TASK predicts that an interstitial C defect in the near-interface region of a SiO₂/4H-SiC(11̄00) stack (located 1.2 Å inside the amorphous SiO₂ layer from interface 2, coordinated by 1 C + 3 Si at charge +2 and by 4 Si at charge -2) (remark: one site in one model; includes a wider rearrangement of the stack; the defect moves or rebonds away from this site; not converged with the cell's size; the same calculation in HSE06 missed its lab check) has an ε(+1/0) − E_VBM, 4H-SiC of 0.91 eV and an ε(0/-1) − E_VBM, 4H-SiC of 1.33 eV.